Sr2HfZrO6 [Pmm2] by DFT (PBEsol) => mean electron mass 0.57 electron masses
C5HfMo2Ta2 [C2/m], strained +3% in shear between [100] and [010] by r2SCAN meta-GGA => calculated band gap 0.0 eV
MoN2V [P4/mmm], same cell size and shape as HfMoN2 by HSE06 hybrid DFT (remark: doubtful) => net moment 0.1 μB per atom
ordered PdGe0.5Si0.5 [Cm] by DFT-LDA => density 8.768 g/cm³, mean distance to the nearest neighbour 2.433 Å, lattice constant a 12.14 Å, lattice constant b 6.983 Å, lattice constant c 5.604 Å, β of the conventional cell 90.07 °
InGa5As6 [P3m1] by MACE-MPA-0+D3(BJ) (machine-learned potential) => energy of formation -0.3 eV per atom
Co4KO7Sb [Cmc21] by PBE+U => energy of formation -1.6 eV per atom
CaO6PbZr2 [Pmm2], under 2.5 GPa by DFT (PBE) => calculated smallest direct gap 3.273 eV
GeSiO4 [Cmmm], +1% biaxial strain in the (001) plane by PET-OMat-S+D3(BJ) (machine-learned potential) => volume 9 Å³ per atom